formula; space group; theory; small-sphere absorption in water over the 400–700 nm range [μm²/μm³]; small-sphere absorption in water over the 700–1350 nm range [μm²/μm³]
LaScCu10; #47; r2SCAN; 23; 4.3